First-principles data

RPBE//rev-vdW-DF2 predicts that BH$_3$* dissociation into BH$_2$* + H* on the Ru(10$\bar{1}$5) surface at an acac coverage of 1.8 nm⁻² (1.69 nm² cell, acac: acetylacetonate) (remark: the barrier may be too high, as the path starts above the reactants' lowest state; the clean surface's cell may differ in width) has a transition-state energy relative to that on the clean surface, both referenced to the gas phase of 0.37 eV. rev-vdW-DF2 predicts that Ni(PF$_3$)$_2$ adspecies on the Al termination of NiAl(100) has a d(Ni_ads–Al_surf), shortest of 2.47 angstrom, a minimum Ni-Ni bond length between adsorbate and surface of 2.77 angstrom, an adsorbate Ni–P bond length of 2.08 angstrom and a longest F-P bond length in the adsorbate of 1.60 angstrom. harmonic transition-state theory on r2SCAN+rVV10//rev-vdW-DF2 predicts that the reaction AlH3(N(CH3)3)* → AlH2(N(CH3)3)* + H* on Al-terminated θ-CuAl2(001) precovered with 1.1 hfac per nm² (1.83 nm² cell, hfac: hexafluoroacetylacetonate) (remark: the same calculation in rev-vdW-DF2 missed its lab check on clean surfaces' barriers; may be too fast, as any rise to the separated fragments isn't counted) has a log₁₀ of the forward rate constant k$_f$ (s⁻¹) at 200 °C of 10.3, a log₁₀ of the forward rate constant k$_f$ (s⁻¹) at 300 °C of 10.8, a log₁₀ of the forward rate constant k$_f$ (s⁻¹) at 400 °C of 11.2 and a log10(reaction probability per collision from the gas) at 300 °C, site blocking by the layer ignored of 0.0. DFT (r2SCAN) gives Mg on Si's site next to S on C's site in 4H-SiC (P63mc) (4H polytype, charge +1, C3v symmetry, local vibrational mode: the 2nd highest of 2, mostly of atoms other than the defect's Mg, in a phonon gap) (remark: its lab check passed, but had no case like this; a nearby empty level may soften the modes too much) an ω$_{harm}$ of 659 cm^-1, a harmonic wavenumber for a supercell of 96 lattice sites with single-k-point sampling of 664 cm^-1 and a harmonic frequency with ¹³C replacing one ¹²C atom 2.07 Å from the defect's Mg of 647 cm^-1. DFT (r2SCAN) gives Be on Ga's site next to Te on As's site in CuAu-I ordered InGaAs2 (P-4m2) (In and Ga in alternate (001) planes (the real alloy is mostly random), charge 0, Cs symmetry, atom: the defect's Be, with 3 As and 1 Te as neighbours) a largest wavenumber from the one-atom partial Hessian (rest of the lattice frozen) of 451 cm^-1, a ν̃_E (intermediate-stiffness axis, all other atoms fixed) of 445 cm^-1 and a lowest principal Einstein frequency of the atom with the rest of the lattice held fixed of 349 cm^-1. DFT (r2SCAN) predicts that an O atom (bonded to 1 Ga and 3 Zn; 2.88 Å from the defect) at an O vacancy holding one H (charge +1; as H on metal; the missing O was bonded to 2 Ga and 1 Zn; nearest metals Zn at 1.9 Å, Ga at 2.0 Å, Ga at 2.4 Å, Zn at 3.2 Å and Ga at 3.3 Å) in amorphous Ga-Zn oxide (Ga:Zn = 1:2) (remark: not checked against measurements; a learned potential made the glass; without the cell's charged background, about 0.2 eV higher per unit of positive charge; with the core hole its sign may differ) has an initial-state chemical shift of the O 1s binding energy from its mean in the defect-free film of 0.45 eV and an initial-state chemical shift of the O 1s XPS binding energy from the same atom's defect-free value of 0.00 eV. ωB97M-V/C-PCM//B3LYP-D4 gives the aqueous oxidation of the Si-H bond of Si(GeH3)(SiH3)2-H (a cluster model of SiGe) by H2O2 (3 further explicit waters, etchant at 1 mol/L, an alternative to the lowest path found, one-step oxidation) (remark: this method missed its lab check; probably too high, as this functional overestimates saddles with a long O-O bond) a Gibbs free energy barrier at 25 °C (largest rise from the reactants or any preceding minimum) of 189.0 kJ mol⁻¹. r2SCAN molecular dynamics predicts that the recoil ejection of HfF from the surface of reconstructed clean monoclinic HfO$_2$(001) in which each replaced O then gave way to 2 F, at 5.7 per nm² (single trajectory, 12.41 eV kick to the whole HfF group along the outward normal (3 Hf-O and 3 Hf-F surface bonds, Hf 1.69 Å below the topmost atom), 1.06 nm² cell at 0 K, fragment taken as the kicked atoms with the ligands they carried, less any lost on the way) (remark: may be off, as the trajectory didn't conserve energy well) has a fragment rise at 15.74 fs of 0.54 angstrom, a fragment rise at 32.63 fs of 1.07 angstrom, a fragment rise at 49.09 fs of 1.53 angstrom, a fragment rise at 69.67 fs of 2.01 angstrom, a fragment rise at 99.67 fs of 2.53 angstrom and a fragment rise at 138.33 fs of 3.02 angstrom.